DFT results

elementary step SiCl$_4$* → SiCl$_3$* + Cl* on Si-terminated MoSi$_2$(10-11) (hexagonal phase) / harmonic transition-state theory on RPBE//rev-vdW-DF2 / log10 of the reverse rate constant in s⁻¹ at 300 °C, per site at unit coverages: 0.7 / log₁₀ of the surface reaction probability per collision from the gas phase at 300 °C: -15.3
β-Si3N4(0001) with 6.0 NH2 and 6.0 NH per nm², band of the bend of NH bonded to Hf and Si (one mode per cell) at the reacting site after the step N-H* + HfCp(NMe2)3 → N-Hf(C5H5)(NMe2)2* + HNMe2, 1.5 nm² cell / rev-vdW-DF2 (remark: not checked against measurements; the product may have lower forms) / IR intensity per cell with the field normal to the surface: 63 km/mol
the reaction CoHCl* + H* → CoCl* + H2* on Al/Co-terminated CoAl(110) / harmonic transition-state theory on optB88-vdW//rev-vdW-DF2 (remark: the same calculation in rev-vdW-DF2 missed its lab check on barriers; the program warned about an electronic state; only an estimate, as no saddle converged) / log10 of the forward rate constant in s⁻¹ at 200 °C, per site at unit coverages: 0.7 / log10 of the forward rate constant in s⁻¹ at 300 °C, per site at unit coverages: 2.8 / log10 of the forward rate constant in s⁻¹ at 400 °C, per site at unit coverages: 4.3 / log10 of the reverse rate constant in s⁻¹ at 300 °C, per site at unit coverages: 8.6
amorphous InGaZnO4 of low density (4.75 g/cm³), O atom (bonded to 1 In and 2 Zn; 3.63 Å from the defect) at an O vacancy holding two H (charge +2; as one H on metal and a hydroxyl; the missing O was bonded to 1 In, 1 Ga and 1 Zn; nearest metals Ga at 1.8 Å, In at 2.1 Å, Zn at 2.6 Å, Ga at 3.1 Å and Zn at 3.8 Å) / HSE06 on r2SCAN geometries (remark: such values missed their lab check; a learned potential made the glass) / nuclear quadrupole coupling constant C_Q of ¹⁷O: 4.84 MHz
non-crystalline In–Ga–Zn oxide with [In]:[Ga]:[Zn] = 1:1:2, In atom (bonded to 5 O; 3.43 Å from the defect) at interstitial H (charge -1; as a hydroxyl; nearest metals Zn at 2.5 Å, Zn at 2.6 Å, Ga at 2.9 Å, In at 3.4 Å and Ga at 3.5 Å) / HSE06 on r2SCAN geometries (remark: such values missed their lab check, which had only other elements; a learned potential made the glass; metals trap two of the electrons, and in HSE06 such forms are almost never as stable as charge +1) / C_Q (e²qQ/h) of ¹¹⁵In: -159 MHz
the reaction AlH3(N(CH3)3)* → AlH3* + N(CH3)3* on Al-terminated θ-CuAl2(001) / optB88-vdW//rev-vdW-DF2 (remark: this method puts whole depositions too far uphill) / ΔE$_{rxn}$ (species adsorbed separately): 0.20 eV
initially bare Al(111), after adsorbing 21.8 F per nm², 0.83 nm² cell / r2SCAN+rVV10 (remark: a rebuilt layer, which a real surface needn't reach) / mean F-Al bond length for added F bonded to 2 Al: 1.816 Å
Si-substituted Pbca ZrO$_2$ (antipolar orthorhombic), Si/(all cations) = 6.25%, in-plane cell vectors of the polar phase's (001) plane scaled by +2% biaxial strain, own orientation of lowest energy, one special quasi-random Zr$_{30}$Si$_2$O$_{64}$ cell / r2SCAN+rVV10 / ECN of Si: 3.9 / average bond length of Si: 1.675 Å / ECN of Zr: 6.6 / average bond length of Zr: 2.158 Å / ECN of O: 3.1 / average bond length of O: 2.094 Å
AlMo$_3$ (space group Pm-3n), self-supporting film (orientation (100), thickness 0.43 nm), 3 atomic planes ending in Al/Mo at each surface, along whichever <100> direction in the film plane conducts better, 300 K / r²SCAN (remark: not checked against measurements; magnetic here, unlike the bulk, perhaps spuriously; functionals differ widely on its moments) / width-normalised Sharvin conductance G$_{Sh}$/W: 3.76 G₀/nm / ballistic conductance normalised to cross-sectional area: 0.673 ×10¹⁵ S/m² / ratio of ballistic conductance per cross-sectional area to that of the bulk: 1.17 / (σ/τ)/(σ/τ)_bulk at equal constant τ: 0.933 / majority-spin fraction of the ballistic conductance: 47 %
gas-phase protolysis MoH2Cp2 + HCl → MoHCp2Cl + H2 / PW6B95-D3(BJ)//ωB97X-D3(BJ) (remark: the same calculation in ωB97M-V missed its lab check on transition metals' reaction enthalpies) / enthalpy of reaction at 298 K: -55.4 kJ mol⁻¹
bare ruthenium(0001), reaction SiMe3(OMe) → C4H11OSi* + H* (by C-H scission; SiMe3(OMe) = methoxytrimethylsilane), 1.01 nm² surface unit cell / optB88-vdW//r2SCAN+rVV10 (remark: not checked against measurements) / ΔE, separated reactants → adsorbed products, annealed surface: -1.36 eV
zinc-blende GaAs (space group F-43m), Nb on Ga's site, neutral, 2 unpaired electrons / HSE06 (remark: from a small supercell, whose images affect the defect strongly) / direction-independent on-site spring constant k of niobium: 13.8 eV/Å²
the aqueous cleavage of the Si-N bond of Si(OH)3-NHSiH3 (a cluster model of silicon nitride) by NH2O⁻, 3 further explicit waters, etchant at 1 mol/L, associative path / r2SCAN-D4/SMD//B3LYP-D4 (remark: this method missed its lab check; ωB97M-V's Si-N barriers are far below those from measured etch rates) / overall free-energy barrier ΔG‡ (25 °C, largest climb from the reactants or any earlier minimum): 50.2 kJ mol⁻¹ / log10(k$_{Eyring}$/s⁻¹) per bond at 25 °C with 1 mol/L etchant: 4.0
transition state of the gas-phase reaction MoOF4 + Si(NH2)(OSiH3)3 → MoO(NHSi(OSiH3)3)F3 + HF, singlet path; second reactant: a molecular model of an amino group on oxide; surface modeled: silicon oxynitride / ωB97X-D3(BJ) / length of the forming H–F bond: 1.12 Å / H–F Mayer bond order (forming bond): 0.55
a free-standing (110) film of 7 cation layers cut from zinc blende (F-43m) GaN, indexed on a 4.5 × 4.5 × 4.5 Å cell, bare / r2SCAN+rVV10 (remark: not checked against measurements) / mean cation–anion bond length in cation layer 1 (numbered from the surface, average of the two faces): 1.868 Å / mean cation–anion bond length in cation layer 2 (numbered from the surface, average of the two faces): 1.949 Å / mean cation–anion bond length in cation layer 3 (numbered from the surface, average of the two faces): 1.954 Å / mean cation–anion bond length in cation layer 4 (numbered from the surface, average of the two faces): 1.948 Å
single-electron reduction of the [FeCl$_2$(H$_2$O)$_4$]⁺ cation to its neutral form in water / ωB97M-V/C-PCM//B3LYP-D4 with no outer waters and a literature proton hydration energy (remark: the same calculation in ωB97M-V/SMD missed its lab check) / E° vs SHE: 1.51 V
Ru in place of one W atom in the top plane of the W(110) surface / r2SCAN+rVV10 on rescaled rev-vdW-DF2 geometries (remark: the same calculation in rev-vdW-DF2 missed its lab check on pure metals) / E$_f$(Ru_W) with respect to solid Ru and W: -0.12 eV / energy of the impurity at this site relative to the same kind of site 4.4 Å deep (negative means more stable here): -0.96 eV
alpha-aluminum oxide (space group R-3c), C replacing Al paired with Zn replacing Al (C$_{\mathrm{Al}}$–Zn$_{\mathrm{Al}}$), charge 0, C1 symmetry, local vibrational mode: the 2nd highest of 3 / HSE06 at r2SCAN's lattice (remark: its lab check passed, but had no case like this) / harmonic frequency ω: 1404 cm⁻¹
gas-phase reaction AlCl2(hmds) → AlCl2 + hmds, hmds: bis(trimethylsilyl)amido / a collision-limit estimate on PBE0-D3(BJ) (remark: not checked against measurements) / log10 of the upper limit to the high-pressure-limit rate constant (s⁻¹) at 200 °C: -29.7 / log10 of the upper limit to the high-pressure-limit rate constant (s⁻¹) at 300 °C: -20.9 / log10 of the upper limit to the high-pressure-limit rate constant (s⁻¹) at 400 °C: -14.7
gas-phase dissociation Si(NMe2)(OMe)⁺ → Si(OMe) + NMe2⁺ / ωB97M-V//ωB97X-D3(BJ) (remark: not checked against measurements; a ground state's spin is unsure; the ion is taken intact, though it has a lower isomer) / dissociation energy D_0: 4.70 eV
sinoite (disilicon dinitride oxide), Al replacing Si (Al$_{\mathrm{Si}}$), net magnetization 1 μB (q = 0), 0 μB (q = -1) / HISS (remark: such values missed their lab check) / vertical emission energy for radiative electron capture at charge state 0: 4.96 eV / vertical photoionisation energy for electron release from charge state -1: 7.24 eV / E$_{em}$^vert (h⁺ capture, initial q = -1): 0.19 eV / vertical photoionization energy for hole emission from charge state 0: 2.47 eV
rutile stannic oxide (space group P4$_2$/mnm), Sb replacing Sn (Sb$_{\mathrm{Sn}}$), [defect] = 1×10²⁰ cm⁻³, q = +1, ignoring scattering from mobile carriers / PBEsol (partly with r2SCAN force constants) + T-matrix and Boltzmann transport (remark: the same calculation in r2SCAN missed its lab check on dopants that give free carriers; the defect's scattering is probably a little low) / mean phonon-defect scattering rate at 1.5 THz (force-constant perturbation only): 0.076 ns⁻¹ / mean phonon-defect scattering rate at 2 THz (force-constant perturbation only): 0.32 ns⁻¹ / mean phonon-defect scattering rate at 3 THz (force-constant perturbation only): 5.1 ns⁻¹ / mean phonon-defect scattering rate at 4 THz (force-constant perturbation only): 7.4 ns⁻¹ / mean phonon-defect scattering rate at 6 THz (force-constant perturbation only): 17 ns⁻¹ / mean phonon-defect scattering rate at 8 THz (force-constant perturbation only): 31 ns⁻¹
the aqueous reaction H2O + SiH2(OH)(AsH2) → SiH2(OH)2 + AsH3, undissociated molecules at 1 mol/L in pure water, no explicit solvent / LC-ωPBE-D3(BJ)/SMD//B3LYP-D4 (remark: checked against only a few measurements) / ΔG of reaction (25 °C): -74.6 kJ mol⁻¹
CHCHCHCCH adsorbed on Al-terminated RuAl(100) / rev-vdW-DF2 (remark: this method missed its lab check) / formation energy with CH$_4$(g) and H$_2$(g) as reference states: 6.09 eV